{"compound": "(100) TiSiO4 surface", "space_group": "Cmmm", "system": "film 6.3 angstroms in thickness", "method": "BLYP", "remark": "doubtful: it includes the strain energy of another functional's geometry", "surface energy σ [J/m²]": 0.3}
{"compound": "ordered In0.5Al0.5Sb", "space_group": "R3m", "system": "neutral In interstitial, vs. pure elements, 28 atoms/cell", "method": "PBE", "remark": "doubtful: it includes the strain energy of another functional's geometry", "defect formation energy [eV]": 1.9}
{"compound": "MoCoSi", "space_group": "Pnma", "method": "PBE", "unit cell dimension a [angstrom]": 6.039, "cell parameter along the b axis [angstrom]": 3.626, "cell parameter along the c axis [angstrom]": 6.913, "theoretical density [g/cm^3]": 8.029, "nearest-neighbor distance averaged over all atoms [angstrom]": 2.354, "separation of the closest pair of atoms [angstrom]": 2.264}
{"compound": "Cu10Hg2Sb4S13", "space_group": "I-42m", "method": "PET-OMAD-S (machine-learned potential)", "enthalpy of formation [eV atom⁻¹]": -0.2}
{"compound": "Ti3MoN2", "space_group": "Imm2", "method": "PBEsol", "DOS within ~0.2 eV of E_F [states/eV per atom]": 0.704}
{"compound": "FeB-type TiSi", "space_group": "Pnma", "system": "(100) surface, 9.8 Å film", "method": "PET-MAD-S 1.6 (machine-learned potential)", "surface energy σ [J/m²]": 2.7}
{"compound": "(010) LaNiC2 surface", "space_group": "Amm2", "system": "film 9.1 angstroms in thickness", "method": "PBE", "DOS within ~0.2 eV of E_F [states/eV per atom]": 0.478}
{"compound": "K4ZnP2", "space_group": "R-3m", "system": "neutral Zn-on-P antisite defect, 28-atom simulation cell", "method": "r2SCAN", "mean radial displacement of the defect's first coordination shell (positive outward) [angstrom]": 0.206, "greatest distance moved by any host atom [angstrom]": 0.246}
{"compound": "InGaAl4N6", "space_group": "Cm", "method": "PBE+D3(BJ)", "remark": "doubtful", "directionally averaged hole effective mass (harmonic mean) [m_e]": 0.769}
{"compound": "fluorite-type Al2Cu", "space_group": "Fm-3m", "system": "(110) surface, 10.1 Å film", "method": "LDA", "remark": "doubtful: it includes the strain energy of another functional's geometry", "surface energy σ [J/m²]": 1.5}
{"compound": "Pt3CuAl4", "space_group": "R3", "system": "Au substituting for Cu, 1 out of 4", "method": "PET-MAD-S 1.6 (machine-learned potential)", "energy of substitution [eV]": -0.1}
{"compound": "PtCu", "system": "(11-20)-oriented film, approx. thickness: 10 Å, orientation: {110} (parent cubic basis)", "method": "RPBE", "remark": "doubtful", "DOS within ~0.2 eV of E_F [states/eV per atom]": 0.580}
{"compound": "CSi3", "space_group": "P3m1", "method": "WC", "remark": "doubtful: it includes the strain energy of another functional's geometry", "enthalpy of formation [eV atom⁻¹]": 0.3}
{"compound": "(10-10) NiAu surface", "space_group": "R-3m", "system": "film 4.9 angstroms in thickness", "method": "PBE", "nearest-neighbor distance averaged over all atoms [angstrom]": 2.496, "slab thickness between the outermost nuclei [angstrom]": 4.318, "separation of the closest pair of atoms [angstrom]": 2.376}
{"compound": "O3-NaRhO2", "space_group": "R-3m", "system": "neutral Na vacancy, under -3% of biaxial strain in the (0001) plane, 28-atom cell, from the pure elements", "method": "PBEsol", "defect formation energy [eV]": 1.8}
{"compound": "(001) B20 CoSi surface", "space_group": "P213", "system": "film 11.0 angstroms in thickness", "method": "PET-OMat-S (machine-learned potential)", "surface energy σ [J/m²]": 1.9}
{"compound": "ordered Ge1.5Si1.5N4", "space_group": "R3", "system": "neutral Si vacancy, vs. pure elements, 28 atoms/cell", "method": "PBEsol", "remark": "doubtful: it includes the strain energy of another functional's geometry", "defect formation energy [eV]": 10.2}
{"compound": "(11-20) GeSi4C surface", "space_group": "P3m1", "system": "film 3.6 angstroms in thickness", "method": "PBE", "conduction band minimum below the vacuum level [eV]": 4.4}
{"compound": "LaIrSi3", "space_group": "I4mm", "system": "neutral Si vacancy (5-fold site), 45-atom simulation cell", "method": "r2SCAN+D3(BJ)", "DOS within ~0.4 eV of E_F [states/eV per atom]": 0.301}
{"compound": "Co23B6", "space_group": "Fm-3m", "system": "Ni substituting for Co (next to 4 Co), 1 in 23", "method": "PBEsol", "unit cell dimension a [angstrom]": 10.27, "average nearest-neighbor distance at the 4-coordinate dopant site [angstrom]": 2.308, "volume change per atom [%]": 0.069}
{"compound": "MgZr2O5", "space_group": "Cmcm", "method": "rigid-ion Morse (force field)", "bulk modulus K [GPa]": 162}
{"compound": "(11-20) CoNiCu surface", "space_group": "P3m1", "system": "film 3.8 angstroms in thickness", "method": "SevenNet-0 (machine-learned potential)", "surface energy σ [J/m²]": 2.0}
{"compound": "In3Ga3Al2N8", "space_group": "Pm", "method": "LDA", "volume per atom [Å³ per atom]": 12}
{"compound": "Ga4TeSSe2", "space_group": "P3m1", "system": "Br substituting for S, 1 out of 4", "method": "revPBE+D3", "remark": "doubtful: it includes the strain energy of another functional's geometry", "energy of substitution [eV]": 0.7}
{"compound": "SiC3", "space_group": "P-4m2", "method": "MEAM (force field)", "volume per atom [Å³ per atom]": 7}
{"compound": "(110) ordered Sc0.75In0.25N surface", "space_group": "P4/mmm", "system": "film 11.4 angstroms in thickness", "method": "r2SCAN+D3(BJ)-ATM", "calculated E_gap [eV]": 1.2}
{"compound": "HfS2", "system": "neutral S-on-Hf antisite in a sheet, 36-atom cell", "method": "LDA", "remark": "doubtful", "conduction band minimum below the vacuum level [eV]": 5.2}
{"compound": "CaMgCo4O8", "space_group": "Amm2", "method": "LDA", "mean separation ⟨d⟩ between magnesium and its 8 closest neighbors [angstrom]": 2.211}
{"compound": "Sb2Se3", "space_group": "Pnma", "system": "2D slab, 1-layer", "method": "HSE06@PBE", "conduction band minimum below the vacuum level [eV]": 4.1, "observed": "Sb2Se3 (Pnma): electron affinity 4.15 eV"}
{"compound": "In5GaPSb2As3", "space_group": "Cm", "method": "HSE06", "remark": "doubtful: the step to a band edge, which was taken from another method's bands, may not hold here", "calculated E_gap [eV]": 0.0}
{"compound": "W2TiMoSe8", "space_group": "Pmm2", "method": "PBE+D3(BJ)", "enthalpy of formation [eV atom⁻¹]": -0.7}
{"compound": "CdSnPAs", "space_group": "R3m", "system": "(11-20) surface, 8.5 Å film", "method": "PBEsol", "nearest-neighbor distance averaged over all atoms [angstrom]": 2.544, "slab thickness between the outermost nuclei [angstrom]": 7.540, "separation of the closest pair of atoms [angstrom]": 2.515}